Simulation summary

compound  symmetry  case  functional  result
CoFe(010)  #65  4.0 Å film  DFT-LDA  work function Φ 5.23 eV
ordered AlP₀.₅As₀.₅(110)  #31  10.2 Å film  DFT (PBEsol)  electron affinity 3.93 eV
ordered Hf₀.₅Ti₀.₅O₂(010)  #7  4.9 Å film  DFT-LDA  calculated minimum direct energy gap 3.352 eV
Cd₆S₅Se  #8  -  DFT (PBEsol)  mean bond length at the S site for 4-fold coordination 2.531 angstrom
Au  I4/mmm  (001) surface, 5.7 Å film  DFT (PBEsol)  distance between the top and bottom atomic planes of the slab 4.124 angstrom
hexagonal GeSb4Te7  P-3m1  -  DFT (PBE)  calculated HOMO-LUMO energy gap ΔE_HL 0.114 eV
SnGeSTe(112̄0)  #160  6.2 Å film  DFT (PBEsol)  surface energy γ 0.42 J/m²
ordered ZnSe₀.₇₅S₀.₂₅  #221  -  r2SCAN meta-GGA  cell volume per atom 18.2 Å^3/atom